LAK on r²SCAN geometries gives an O atom (bonded to 3 In and 1 Zn; 2.64 Å from the defect) at an O vacancy holding one H (charge +1; as H on metal; the missing O was bonded to 3 In; nearest metals In at 2.0 Å, In at 2.2 Å, In at 2.3 Å, Ga at 3.2 Å and Zn at 3.6 Å) in underdense amorphous InGaZnO<sub>4</sub> of density 4.75 g/cm³ (remark: such values missed their lab check; a learned potential made the glass) an electric quadrupole coupling constant C_Q of the O-17 nucleus of -1.86 MHz.
LAK on r²SCAN geometries gives an O atom (bonded to 1 In, 1 Ga and 2 Zn; 2.70 Å from the defect) at interstitial H (charge -1; as H on metal; nearest metals In at 1.8 Å, In at 2.2 Å, Zn at 2.4 Å, In at 2.5 Å and In at 3.1 Å) in amorphous In-Ga-Zn-O (In:Ga:Zn = 4:2:3) (remark: such values missed their lab check; a learned potential made the glass; usually not the lowest form at this charge) an electric quadrupole coupling constant C_Q of the O-17 nucleus of -2.03 MHz.
LAK on r²SCAN geometries predicts that an O atom (bonded to 3 In and 1 Ga; 2.81 Å from the defect) at an O vacancy holding one H (charge +1; as H on metal; the missing O was bonded to 1 In and 2 Ga; nearest metals Ga at 1.8 Å, Ga at 2.2 Å, In at 2.3 Å, In at 3.2 Å and Ga at 3.2 Å) in amorphous indium gallium oxide with an atomic In:Ga ratio of 3:1 (remark: such values missed their lab check; a learned potential made the glass; the sign means little, as η is near 1) has an electric quadrupole coupling constant C_Q of the O-17 nucleus of 2.22 MHz.
HSE06 on r²SCAN geometries predicts that an O atom (bonded to 1 In and 2 Ga; 2.84 Å from the defect) at an O vacancy (charge 0; the missing O was bonded to 1 In and 2 Ga; nearest metals Ga at 1.6 Å, Ga at 1.7 Å, In at 2.0 Å, Ga at 3.0 Å and Ga at 3.3 Å) in amorphous In-Ga-Zn-O (In:Ga:Zn = 1:4:1) (remark: such values missed their lab check; a learned potential made the glass) has an electric quadrupole coupling constant C_Q of the O-17 nucleus of 5.65 MHz.